[DFT (PBEsol)] MnSnTa2O8 (space group C2/m) (remark: doubtful): orientationally averaged effective hole mass (harmonic average) = 2.947 m_e
[GLLB-SC] tetragonal rutile SnO2, (001) in-plane biaxial strain of +2%: orientationally averaged effective hole mass (harmonic average) = 1.842 m_e
[DFT (PBE)] ZrSi3C4 (space group P3m1): orientationally averaged effective hole mass (harmonic average) = 0.223 m_e
[DFT (PBEsol)] Mo2SSe2Te (space group P3m1), (0001) in-plane biaxial strain of +1.5% (remark: doubtful: the gap is so narrow that the bands may be inverted): orientationally averaged effective hole mass (harmonic average) = 0.861 m_e
[DFT-LDA] Pb3ZrTi2O9 (space group Pmm2), +3% biaxial strain in the (010) plane: orientationally averaged effective hole mass (harmonic average) = 0.485 m_e, E_strain = 12.56 meV/atom, mean in-plane stress (negative in compression) = 5.127 GPa
[AM05] ScCu2InO4 (space group C2/m) (remark: doubtful): orientationally averaged effective hole mass (harmonic average) = 3.468 m_e
[DFT-LDA] Ge2TeSe, sheet, uniaxial strain of +2% parallel to the shortest primitive vector: orientationally averaged effective hole mass (harmonic average) = 0.311 m_e
[revTPSS] MgCd4Zn3O8 (space group Pm), uniaxial ε_[001] = +2.4%, ε⊥ = 0 (remark: doubtful: the gap is so narrow that the bands may be inverted): orientationally averaged effective hole mass (harmonic average) = 0.187 m_e
[r2SCAN+rVV10] OICl (space group R-3): orientationally averaged effective hole mass (harmonic average) = 1.159 m_e
[WC] Mg2CdZnO4 (space group Pm): orientationally averaged effective hole mass (harmonic average) = 0.817 m_e
[DFT (PBEsol)] Sn3GeSi2N8 (space group Pm), (100) in-plane biaxial strain of -0.75% (remark: doubtful): orientationally averaged effective hole mass (harmonic average) = 1.513 m_e
[DFT-LDA] CdZnSn4O10 (space group Amm2) (remark: doubtful): orientationally averaged effective hole mass (harmonic average) = 1.222 m_e
[DFT (PBEsol)] tetragonal BaTiO3 (space group P4mm), under uniaxial strain of -4.5% in the [001] direction (remark: doubtful): orientationally averaged effective hole mass (harmonic average) = 1.136 m_e
[DFT-LDA] Li2FCl (space group P4/mmm) (remark: doubtful): orientationally averaged effective hole mass (harmonic average) = 0.858 m_e
[DFT (PBEsol)] InTe, sheet, under an in-plane biaxial strain of +2%: orientationally averaged effective hole mass (harmonic average) = 2.518 m_e, E_strain = 4.554 meV/atom, avg. in-plane σ2D (tension > 0) = 1.083 N/m
[DFT (PBEsol)] Cd3ZnSe4 (space group P3m1), uniaxial ε_[11-20] = +4.5%, ε⊥ = 0: orientationally averaged effective hole mass (harmonic average) = 0.153 m_e, axial stress under uniaxial loading (tensile positive) = 3.160 GPa